Relaxed structures from a DFT study of an O vacancy near the interface of Al2O3 on GaN(0001)

They can include metastable forms and reference structures, such as a clean host or a free molecule. Learned potentials proposed many of the starting structures, and made any amorphous part.

A reaction's end (Al52Ga75H5N75O78, charge +1), relaxed in HSE06:
285
Lattice="11.4785 0 0 -0.4415 11.47 0 -0.3313 -0.3754 23.6772" pbc="T T T"
N 2.549 3.991 0.049
N 7.885 5.491 0.048
N 8.765 2.45 0.133
N 10.976 4.768 0.139
N 6.975 8.559 0.14
N 0.802 10.055 0.065
N 6.555 0.172 0.237
N 0.352 1.674 0.206
N 4.761 6.27 0.165
N 3.918 9.368 0.174
N 1.697 7.051 0.258
N 10.053 7.817 0.307
N 9.17 10.884 0.281
Ga 5.186 1.482 0.694
Ga 2.166 2.197 0.714
Ga 7.379 3.735 0.69
Ga 4.323 4.473 0.749
Ga 10.494 2.998 0.8
Ga 1.248 5.228 0.806
Ga 9.594 5.988 0.822
Ga 6.574 6.751 0.77
Ga 3.494 7.573 0.821
Ga 5.683 9.826 0.831
Ga 2.556 10.617 0.751
Ga 10.974 11.325 0.816
Ga 8.317 0.723 0.864
Ga 0.345 8.326 0.866
Ga 8.694 9.079 0.89
N 5.192 1.441 2.666
N 2.119 2.199 2.673
N 10.508 2.966 2.738
N 7.4 3.724 2.677
N 4.312 4.487 2.704
N 1.238 5.254 2.743
N 6.537 6.784 2.726
N 2.546 10.618 2.705
N 10.959 11.366 2.748
N 8.294 0.686 2.784
N 9.618 6.006 2.763
N 3.443 7.561 2.751
N 0.358 8.318 2.785
N 8.727 9.086 2.808
N 5.652 9.851 2.76
Ga 3.437 0.932 3.347
Ga 5.644 3.215 3.34
Ga 6.513 0.179 3.375
Ga 0.359 1.69 3.37
Ga 8.729 2.479 3.382
Ga 2.557 3.971 3.369
Ga 10.95 4.744 3.398
Ga 7.843 5.495 3.369
Ga 4.769 6.271 3.358
Ga 1.682 7.034 3.402
Ga 10.057 7.796 3.402
Ga 6.959 8.563 3.411
Ga 3.875 9.352 3.377
Ga 0.801 10.104 3.408
Ga 9.182 10.876 3.409
N 6.512 0.176 5.317
N 3.421 0.929 5.3
N 0.344 1.685 5.32
N 8.731 2.465 5.332
N 5.638 3.22 5.293
N 2.539 3.976 5.321
N 10.939 4.744 5.344
N 7.841 5.51 5.316
N 4.756 6.283 5.308
N 1.663 7.033 5.343
N 10.055 7.801 5.345
N 6.96 8.581 5.348
N 3.864 9.348 5.322
N 0.781 10.097 5.344
N 9.177 10.874 5.349
Ga 5.183 1.443 5.949
Ga 4.313 4.495 5.93
Ga 11.385 -0.094 5.99
Ga 8.281 0.675 5.968
Ga 2.101 2.193 5.975
Ga 10.502 2.957 5.979
Ga 7.398 3.733 5.962
Ga 1.22 5.253 5.99
Ga 9.603 6.017 5.971
Ga 6.523 6.79 5.958
Ga 3.43 7.559 5.955
Ga 0.34 8.311 5.987
Ga 8.737 9.084 5.98
Ga 5.63 9.864 5.964
Ga 2.541 10.62 5.971
N -0.09 -0.108 7.938
N 8.275 0.664 7.917
N 5.164 1.448 7.893
N 2.084 2.191 7.932
N 10.499 2.947 7.935
N 7.393 3.736 7.911
N 4.304 4.506 7.872
N 9.589 6.014 7.917
N 6.524 6.81 7.902
N 3.416 7.565 7.902
N 0.333 8.302 7.936
N 8.746 9.082 7.925
N 5.619 9.88 7.908
N 2.522 10.618 7.914
N 1.202 5.254 7.956
Ga 8.718 2.447 8.539
Ga 5.615 3.227 8.516
Ga 2.558 3.975 8.528
Ga 4.754 6.293 8.498
Ga 6.959 8.614 8.523
Ga 3.852 9.357 8.537
Ga 6.494 0.2 8.562
Ga 3.415 0.918 8.568
Ga 0.326 1.659 8.607
Ga 10.887 4.743 8.572
Ga 7.826 5.525 8.564
Ga 1.664 7.049 8.572
Ga 10.05 7.782 8.581
Ga 0.778 10.074 8.6
Ga 9.178 10.872 8.571
N 4.758 6.312 10.426
N 6.455 0.259 10.512
N 3.385 0.908 10.52
N 8.711 2.454 10.476
N 5.598 3.246 10.451
N 2.58 3.974 10.484
N 10.849 4.742 10.545
N 7.786 5.534 10.529
N 10.045 7.752 10.532
N 6.959 8.672 10.456
N 3.835 9.371 10.474
N 9.193 10.88 10.513
N 0.308 1.623 10.596
N 1.68 7.021 10.556
N 0.785 10.008 10.557
Ga 7.365 3.716 11.05
Ga 1.199 5.208 10.984
Ga 2.095 2.195 11.116
Ga 10.447 2.924 11.123
Ga 4.347 4.553 11.082
Ga 6.486 6.877 11.076
Ga 3.468 7.59 11.08
Ga 8.75 9.107 11.084
Ga 5.601 9.935 11.076
Ga 8.258 0.666 11.167
Ga 5.104 1.52 11.184
Ga 0.317 8.231 11.241
Ga 2.515 10.599 11.198
Ga 9.511 6.025 11.269
Ga -0.533 11.251 11.271
H 8.298 0.597 12.701
O 1.07 4.99 12.817
O 6.533 7.405 12.845
O 1.854 2.394 12.943
O 7.278 3.358 12.873
O 4.73 4.766 12.95
O 3.865 7.547 12.887
O 9.037 8.956 12.914
O 5.273 10.054 12.887
O 4.677 1.968 12.989
O 10.387 3.004 13.068
O 8.996 6.153 13.137
O 0.196 7.811 13.133
O -0.273 10.633 13.052
O 2.511 10.817 13.081
Al 0.568 3.49 13.687
Al 8.095 7.684 13.657
Al 5.596 3.311 13.779
Al 5.261 8.45 13.807
Al 8.708 2.938 13.886
Al 4.044 6.111 13.894
Al 0.836 6.351 13.902
Al 4.095 10.963 13.987
Al 10.534 9.171 14.053
Al 1.076 11.058 14.272
Al 2.964 2.316 14.352
O 8.628 1.343 14.697
O 2.437 6.16 14.719
O -0.296 5.335 14.866
Al 9.349 5.777 14.9
O 6.943 8.646 14.855
O 5.55 0.506 15.033
O 0.391 0.793 15.031
O 4.254 9.478 14.996
O 4.159 3.49 15.062
O 5.048 6.892 15.087
O 9.592 7.66 15.116
O 3.113 0.697 15.171
O 6.686 2.999 15.232
O 1.435 3.126 15.213
O 8.961 4.073 15.169
O 0.658 9.537 15.213
O 9.429 10.275 15.192
Al 10.132 0.535 15.281
Al 7.038 1.199 15.59
O 7.522 5.982 15.722
Al 7.954 9.675 15.915
Al 6.478 7.36 16.127
Al 7.466 4.249 16.295
Al 0.623 2.055 16.434
Al 2.515 6.498 16.443
Al 4.507 0.878 16.524
Al -0.117 5.219 16.64
O 7.274 11.129 16.555
O 10.316 1.612 16.676
Al 4.092 9.204 16.677
Al 4.32 3.897 16.775
O 0.786 6.734 16.805
O 2.686 8.192 16.8
Al 0.927 8.774 16.799
O 9.757 5.892 17.011
Al 9.546 7.663 17.031
O 7.93 8.349 17.107
O 6.181 1.469 17.224
O 0.173 3.69 17.444
O 5.908 4.493 17.391
O 3.196 5.193 17.414
O 5.341 8.096 17.372
O 3.84 2.329 17.461
O 10.719 8.917 17.459
O 3.972 10.792 17.513
O 1.433 1.244 17.731
O 8.535 3.84 17.774
Al 9.557 2.448 17.984
Al 7.18 0.389 18.078
O 1.518 9.697 18.369
Al 1.565 -0.089 18.735
O 8.578 1.152 18.747
Al 9.082 5.372 18.707
O 9.695 7.244 19.075
Al 5.092 7.69 19.074
Al 3.468 2.338 19.203
Al 5.938 4.652 19.198
Al 10.335 9.289 19.162
Al 0.356 3.511 19.311
O 5.942 10.807 19.256
O 10.66 2.193 19.388
O 2.196 3.626 19.386
O 10.732 4.97 19.431
Al 2.939 5.323 19.357
O 4.667 6.009 19.405
O 1.665 6.625 19.45
O 3.754 8.82 19.446
O 8.789 10.168 19.405
Al 4.106 10.642 19.375
O -0.436 11.017 19.527
O 3.164 0.505 19.62
Al 1.951 8.426 19.632
Al 9.973 0.516 19.7
O 7.564 5.209 19.721
O 4.939 3.257 19.759
Al 7.183 9.701 19.842
Al -0.208 6.655 19.856
O 6.523 8.123 19.936
O 0.141 8.473 20.139
O 0.549 3.631 21.284
O 3.076 5.135 21.285
O 3.983 10.659 21.313
O 9.406 0.653 21.424
O 6.787 2.063 21.384
O 3.414 2.256 21.448
O 2.062 8.718 21.447
H 1.59 -0.328 21.544
Al 5.338 2.965 21.626
O 8.992 3.849 21.588
O 5.841 4.793 21.566
O 10.788 6.297 21.585
O 7.28 9.772 21.617
Al 3.191 0.457 21.738
Al 7.632 5.133 21.674
O 8.023 6.92 21.734
O 4.844 7.652 21.725
Al 2.245 3.647 21.833
O 10.04 9.233 21.772
Al 0.448 9.466 21.835
Al 8.397 2.13 21.933
Al 10.632 4.498 21.942
Al 6.652 8.086 21.881
Al 4.499 5.903 21.987
Al 3.693 9.017 22.003
Al 8.795 10.486 22.141
Al 9.622 7.498 22.167
H 6.271 -0.223 22.896
H -0.029 1.293 22.867
H 1.35 6.691 22.918
N 5.274 2.863 23.647
N 3.111 0.517 23.662

A reaction's end (Al52Ga75H5N75O78, charge +1), relaxed in HSE06:
285
Lattice="11.4785 0 0 -0.4415 11.47 0 -0.3313 -0.3754 23.6772" pbc="T T T"
N 8.757 2.455 0.147
N 2.542 3.994 0.062
N 7.879 5.492 0.062
N 0.8 10.075 0.073
N 6.547 0.175 0.242
N 0.341 1.683 0.22
N 10.972 4.769 0.163
N 4.754 6.272 0.175
N 6.968 8.558 0.161
N 3.913 9.373 0.188
N 1.694 7.056 0.269
N 10.051 7.825 0.303
N 9.168 10.888 0.295
Ga 5.166 1.48 0.682
Ga 2.157 2.197 0.722
Ga 7.367 3.738 0.7
Ga 10.488 2.999 0.812
Ga 4.317 4.475 0.755
Ga 1.246 5.237 0.816
Ga 9.591 6 0.827
Ga 6.565 6.752 0.782
Ga 3.487 7.58 0.828
Ga 5.675 9.831 0.839
Ga 2.549 10.626 0.759
Ga 10.976 11.332 0.823
Ga 8.307 0.723 0.869
Ga 0.346 8.343 0.855
Ga 8.694 9.079 0.895
N 5.184 1.443 2.666
N 2.112 2.203 2.684
N 10.502 2.969 2.75
N 7.393 3.727 2.686
N 4.307 4.489 2.712
N 6.531 6.786 2.737
N 2.542 10.622 2.717
N 8.287 0.689 2.789
N 1.234 5.258 2.752
N 9.613 6.011 2.769
N 3.439 7.564 2.76
N 0.353 8.323 2.784
N 8.723 9.089 2.815
N 5.648 9.855 2.77
N 10.953 11.372 2.758
Ga 5.636 3.215 3.341
Ga 6.505 0.185 3.376
Ga 3.432 0.936 3.35
Ga 0.355 1.693 3.376
Ga 8.723 2.481 3.385
Ga 2.552 3.974 3.373
Ga 10.945 4.749 3.4
Ga 7.838 5.498 3.372
Ga 4.762 6.273 3.362
Ga 1.676 7.041 3.402
Ga 10.056 7.801 3.403
Ga 6.955 8.568 3.412
Ga 3.87 9.356 3.381
Ga 0.796 10.107 3.41
Ga 9.177 10.88 3.41
N 6.507 0.18 5.321
N 3.417 0.932 5.307
N 0.34 1.688 5.328
N 8.727 2.467 5.337
N 5.633 3.221 5.298
N 2.534 3.979 5.328
N 10.935 4.746 5.348
N 7.836 5.512 5.32
N 4.75 6.285 5.314
N 1.658 7.037 5.346
N 10.052 7.804 5.348
N 3.86 9.352 5.328
N 0.777 10.1 5.349
N 6.955 8.585 5.352
N 9.173 10.878 5.354
Ga 4.308 4.496 5.932
Ga 11.381 -0.092 5.99
Ga 8.275 0.678 5.968
Ga 5.178 1.445 5.952
Ga 2.097 2.195 5.978
Ga 10.497 2.959 5.978
Ga 7.392 3.734 5.959
Ga 1.217 5.256 5.988
Ga 9.599 6.019 5.967
Ga 6.518 6.793 5.954
Ga 3.424 7.562 5.955
Ga 0.337 8.315 5.986
Ga 8.733 9.088 5.977
Ga 5.625 9.869 5.964
Ga 2.537 10.624 5.973
N -0.092 -0.105 7.942
N 8.271 0.667 7.92
N 5.16 1.449 7.898
N 2.082 2.193 7.939
N 10.497 2.947 7.936
N 7.388 3.735 7.909
N 4.3 4.507 7.875
N 9.586 6.016 7.916
N 6.519 6.814 7.899
N 3.411 7.569 7.904
N 0.332 8.305 7.937
N 8.743 9.087 7.925
N 5.614 9.885 7.911
N 2.518 10.621 7.918
N 1.199 5.255 7.956
Ga 8.715 2.45 8.536
Ga 5.612 3.227 8.515
Ga 2.554 3.977 8.53
Ga 7.819 5.526 8.549
Ga 4.749 6.295 8.491
Ga 6.954 8.617 8.514
Ga 3.848 9.36 8.537
Ga 6.491 0.203 8.565
Ga 3.412 0.919 8.571
Ga 0.324 1.661 8.607
Ga 10.886 4.743 8.564
Ga 1.661 7.049 8.569
Ga 10.047 7.786 8.568
Ga 0.775 10.077 8.599
Ga 9.174 10.877 8.566
N 4.752 6.314 10.419
N 6.955 8.674 10.449
N 6.454 0.263 10.521
N 3.383 0.908 10.528
N 8.71 2.458 10.475
N 5.596 3.246 10.452
N 2.576 3.975 10.489
N 10.849 4.74 10.539
N 7.778 5.533 10.512
N 10.044 7.755 10.521
N 3.832 9.373 10.477
N 9.191 10.887 10.512
N 0.308 1.625 10.6
N 1.677 7.019 10.557
N 0.783 10.01 10.561
Ga 7.363 3.719 11.043
Ga 1.195 5.207 10.99
Ga 2.094 2.196 11.118
Ga 10.446 2.926 11.121
Ga 4.345 4.555 11.074
Ga 6.48 6.877 11.058
Ga 3.465 7.59 11.077
Ga 8.747 9.111 11.062
Ga 5.598 9.935 11.073
Ga 8.258 0.673 11.166
Ga 5.1 1.524 11.188
Ga 9.508 6.023 11.226
Ga 0.316 8.229 11.23
Ga 2.514 10.598 11.203
Ga -0.534 11.255 11.267
H 8.314 0.625 12.705
O 1.051 4.983 12.826
O 6.523 7.404 12.829
O 7.284 3.36 12.872
O 4.738 4.775 12.936
O 3.855 7.543 12.886
O 9.032 8.967 12.894
O 5.273 10.05 12.886
O 4.668 1.987 12.995
O 1.858 2.39 12.95
O 10.388 2.997 13.072
O 8.975 6.143 13.084
O 0.197 7.815 13.13
O -0.273 10.642 13.057
O 2.513 10.811 13.09
Al 8.086 7.69 13.62
Al 0.573 3.471 13.692
Al 5.601 3.329 13.775
Al 5.251 8.442 13.796
Al 8.708 2.924 13.883
Al 4.036 6.103 13.888
Al 0.831 6.351 13.909
Al 10.539 9.176 14.017
Al 4.101 10.952 13.993
Al 2.987 2.322 14.346
Al 1.084 11.058 14.282
O 8.641 1.349 14.73
O 2.432 6.159 14.715
Al 9.34 5.743 14.806
O 6.935 8.644 14.837
O -0.318 5.352 14.88
O 5.549 0.515 15.027
O 0.391 0.792 15.038
O 4.166 3.521 15.049
O 9.594 7.635 15.019
O 4.258 9.467 14.997
O 5.052 6.876 15.075
O 3.108 0.703 15.176
O 6.697 3.018 15.23
O 1.433 3.122 15.229
O 8.981 4.059 15.17
O 0.637 9.542 15.235
O 9.414 10.255 15.197
Al 10.135 0.515 15.288
Al 7.028 1.22 15.597
O 7.553 5.99 15.685
Al 7.904 9.702 15.897
Al 6.471 7.346 16.107
Al 7.485 4.263 16.306
Al 2.507 6.493 16.444
Al 4.502 0.882 16.529
Al 0.65 2.029 16.454
O 7.254 11.145 16.566
Al -0.16 5.217 16.665
Al 4.092 9.196 16.683
O 10.35 1.477 16.762
Al 4.339 3.924 16.765
O 0.788 6.703 16.811
Al 9.531 7.678 16.818
O 2.677 8.19 16.795
Al 0.926 8.78 16.828
O 9.753 5.957 17.084
O 7.948 8.358 17.07
O 6.169 1.494 17.217
O 3.845 2.361 17.433
O 0.065 3.639 17.442
O 5.929 4.525 17.386
O 3.211 5.205 17.412
O 5.352 8.085 17.364
O 10.689 8.823 17.467
O 4.008 10.786 17.499
O 1.471 1.237 17.765
O 8.562 3.87 17.774
Al 9.612 2.493 17.975
H 11.132 -0.16 18.069
Al 7.158 0.419 18.082
O 1.535 9.727 18.366
O 8.55 1.204 18.733
Al 1.695 -0.061 18.831
Al 9.089 5.422 18.756
O -0.6 11.099 19.008
Al 5.092 7.698 19.076
Al 3.492 2.372 19.182
Al 5.944 4.672 19.206
Al 10.151 9.029 19.17
O 9.654 7.239 19.287
O 5.947 10.845 19.277
O 10.641 2.201 19.437
Al 0.351 3.513 19.353
O 2.186 3.641 19.353
O 10.763 4.996 19.426
Al 2.942 5.333 19.367
O 4.67 6.02 19.407
O 3.757 8.831 19.428
Al 4.128 10.653 19.388
O 3.301 0.556 19.545
O 1.677 6.641 19.462
O 8.764 10.156 19.463
Al 9.866 0.56 19.72
O 4.946 3.28 19.749
O 7.566 5.218 19.736
Al 1.946 8.453 19.651
Al -0.164 6.658 19.919
O 6.518 8.142 19.943
Al 7.144 9.731 19.901
O 0.136 8.518 20.09
O 0.554 3.643 21.292
O 3.079 5.123 21.285
O 3.946 10.65 21.31
O 9.383 0.65 21.437
O 6.785 2.08 21.384
O 3.404 2.255 21.439
O 2.054 8.647 21.471
Al 5.319 2.959 21.627
O 8.997 3.861 21.603
O 5.836 4.797 21.574
O 10.825 6.29 21.63
Al 3.058 0.419 21.706
Al 7.625 5.14 21.697
O 4.841 7.655 21.735
O 10.035 9.243 21.749
O 7.254 9.783 21.662
O 8.02 6.925 21.757
Al 0.513 9.632 21.803
Al 2.25 3.635 21.851
Al 6.645 8.083 21.909
Al 8.385 2.15 21.956
Al 10.639 4.5 21.976
Al 4.492 5.905 21.997
Al 3.672 9.015 22.016
Al 9.639 7.509 22.154
Al 8.796 10.473 22.159
H 6.26 -0.228 22.901
H -0.011 1.28 22.878
H 1.349 6.71 22.929
N 3.09 0.521 23.665
N 5.266 2.866 23.651
